LAK + Boltzmann transport with a constant mean free path predicts that LuNiGa4 (Cmcm) (r2SCAN structure, axes a < c < b) (remark: the same calculation in r2SCAN missed its lab check; so anisotropic that a polycrystal's value can lie far from the mean) has a Hall carrier density at 295 K from the absolute value of the average Hall coefficient of 3.85 ×10²² cm⁻³ and a μ_H/λ at 295 K (mean free path λ in nm) of 1.04 cm2/V·s.